Computed values

HSE06 with spin–orbit coupling gives In0.3125Ga0.6875As/AlP0.5625Sb0.4375 on GaAs(001) an electron barrier from the first layer into the second of 0.257 eV, a hole barrier from the first layer into the second of 0.098 eV, a calculated first layer's gap of 0.878 eV and a calculated second layer's gap of 1.234 eV. HSE06 with spin–orbit coupling predicts that the interface of GaAsP (P content 6.25%) with AlAsP (P content 87.5%) on GaP0.8125Sb0.1875(001) has an electron barrier from the first layer into the second of -0.437 eV, a hole barrier from the first layer into the second of 1.015 eV, a calculated first layer's gap of 1.455 eV and a calculated second layer's gap of 2.032 eV.